Simulation summary

PtAl in R-3m was studied in GGA-PBEsol, where its bulk modulus equals 192 GPa.